Simulation summary

formula & symmetry & system & functional & remark & result \\
\hline
RbAlSi & P-6m2 & - & GGA-PBEsol & without LO-TO splitting & highest phonon wavenumber at q = 0 (without LO–TO splitting) 436 cm-1 \\
LaTlS2 & R3m & - & GGA-PBEsol & - & computed direct gap E_g,dir 2.421 eV \\
La3Tl2Ga & P-3m1 & - & HSE03 & - & cell volume per atom 30.1 Å³ per atom \\
La2Ag4ZnIn3 & Amm2 & - & PET-OMAD-S (machine-learned potential) & - & ΔE_f -0.28 eV per atom \\
TiV3C4 & Pmm2 & - & r²SCAN+rVV10 & - & computed band gap E_g 0.00 eV \\
Na2ThSb2 & P-3m1 & - & mBJ & doubtful & directional harmonic mean hole mass ⟨1/m_h*⟩⁻¹ 0.923 m_0 \\
Fe3Sn & Immm & - & GGA-PBEsol & - & unit cell dimension a 4.181 Å; lattice parameter b 4.182 Å; cell length c 5.917 Å; calculated density 9.188 g/cm^3; average distance from each atom to its closest neighbor 2.561 Å; mean interatomic distance between tin and its 8 nearest neighbouring atoms 2.561 Å \\
Y6InBiO2 & Fm-3m & +0.5% uniaxial strain along [110] & HSE & - & computed band gap E_g 0.00 eV \\
LiNiH3 & Pm-3m & - & r²SCAN+rVV10 & - & ΔE_f -0.29 eV per atom \\
HfRuCuSi2 & I-4m2 & +0.75% biaxial strain in the (001) plane & GGA-PBEsol & - & cell volume per atom 14.5 Å³ per atom \\
Cs2Sn2Cl5I & Amm2 & -2% biaxial strain in the (001) plane & M06-2X & - & computed band gap E_g 4.03 eV \\
W4C3 & R3m & - & HSE12 & - & computed band gap E_g 0.00 eV \\
ZrRuFePb & F-43m & on the lattice of ZrRuFeSn & r²SCAN & - & average distance from each atom to its closest neighbor 2.742 Å; ⟨d_NN⟩ (Pb site, 8-fold coordination) 2.742 Å \\
Lu3ScS8 & P1 & - & GGA-PBEsol & - & computed direct gap E_g,dir 1.799 eV \\
Na2CdSiSe2Te2 & C2 & on the lattice of Ag2CdSiSe2Te2 & r²SCAN & without LO-TO splitting & highest phonon wavenumber at q = 0 (without LO–TO splitting) 439 cm-1 \\
Zr4CuGaC2 & P-6m2 & - & HSE & - & computed band gap E_g 0.00 eV \\